Computed values

* BiAlSb2S6 (R3m): LDA (remark: doubtful: the gap is so narrow that the bands may be inverted) average electron effective mass 0.24 m_0
* Rb2Li2ZrTe4 (C222): PBEsol average electron effective mass 0.96 m_0
* Bi4As2Se3O (Cm): HISS (remark: doubtful) average electron effective mass 0.24 m_0
* YAuOSe (Cmme): rev-vdW-DF2 average electron effective mass 0.80 m_0
* Sn3Ge2Si (I-4m2): HSE06 average electron effective mass 0.02 m_0
* AuAlSeS (P-1): rMS-RPBEl average electron effective mass 0.28 m_0
* MgCd3TeS2Se (Pm): PBEsol average electron effective mass 0.11 m_0
* Sn2Pt2S7Te (Cm): SCAN+rVV10 average electron effective mass 0.40 m_0
* Ba2HfPdO6 (Fm-3m): r2SCAN (remark: doubtful) average electron effective mass 0.42 m_0
* Ga2Al2P3N (R3m): PBEsol (remark: doubtful: the gap is so narrow that the bands may be inverted) average electron effective mass 0.14 m_0
* Mg2ZrO4 (C2/m): OFR2 average electron effective mass 0.77 m_0
* K2Li2ThO4 (C2/m): PBEsol average electron effective mass 0.56 m_0
* Ba2CaPbTe4 (P2/m): LDA (remark: doubtful) average electron effective mass 0.38 m_0
* BeCu2Br3Cl (Cm): PBEsol average electron effective mass 0.28 m_0
* NaYOsH6 (F-43m): HSE06 average electron effective mass 0.69 m_0
* ZrSnS2Se2 (P-3m1): HSE06 average electron effective mass 0.42 m_0